{"formula": "LiN₆NaSi₄", "sg": "Cm, monoclinic", "xc": "GGA-PBE", "hole mass (harmonic mean over directions) [m_e]": 2.420, "energy of mixing from NaSi2N3 and LiSi2N3 in the Cmc21 structure [meV/atom]": 12.21}
{"formula": "(001)-oriented Ba₂HfO₄ surface", "sg": "I4/mmm, tetragonal", "case": "t_film = 20.4 Å", "xc": "PW91", "electron affinity [eV]": 1.01}
{"formula": "HfS₆Sn₂", "sg": "R-3, rhombohedral", "xc": "PET-OMat-S+D3(BJ) (machine-learned potential)", "formation energy [eV/atom]": -0.87}
{"formula": "rutile-type O₂Si", "case": "neutral missing Si atom (v_Si), biaxial ε∥ = +1.5% on (001), 24 atoms/cell", "xc": "GGA-PBE", "remark": "doubtful: the moment doesn't fit the electron count, so bands are partly filled on this k-mesh", "net spin moment of the cell [μB]": 3.108, "largest spin moment on one atom [μB]": 0.313}
{"formula": "HfSe₄Zr", "sg": "I-4m2, tetragonal", "case": "neutral Hf antisite on the Zr site (Hf_Zr), 30-atom host supercell", "xc": "GGA-PBEsol", "theoretical gap between filled and empty levels [eV]": 0.000}
{"formula": "In4AsN2Sb", "sg": "Pmm2", "xc": "DFT-LDA", "formation energy [eV/atom]": 0.02}
{"formula": "RuAl", "case": "(110) film, about 12 Å thick, with Ti for the outermost Al", "xc": "DFT-LDA", "density of states within about 0.2 eV of the Fermi level [states/eV per atom]": 0.626}
{"formula": "(11-20)-oriented Al₂AsP surface", "sg": "R3m, rhombohedral", "case": "t_film = 7.9 Å", "xc": "HSE03", "electron affinity [eV]": 4.18}
{"formula": "(11-20)-oriented BaNi₂Sb₂Ti surface", "sg": "R3m, rhombohedral", "case": "t_film = 6.4 Å", "xc": "GGA-PBE", "electron affinity [eV]": 3.50}
{"formula": "Al₂As₂Ga₃P₃", "sg": "Cm, monoclinic", "xc": "GGA-PBE", "remark": "doubtful: the cell isn't fully relaxed", "formation energy [eV/atom]": -0.48}
{"formula": "(110)-oriented S₂Sn surface", "sg": "I-42d, tetragonal", "case": "t_film = 11.7 Å", "xc": "r²SCAN", "mean distance to the nearest neighbour [Å]": 2.361, "distance between the film's outermost nuclei [Å]": 11.98, "shortest distance between two atoms [Å]": 2.208}
{"formula": "AlGa₂N₂P", "sg": "P3m1, trigonal", "xc": "DFT-LDA", "density of states within about 0.4 eV of the Fermi level [states/eV per atom]": 0.065}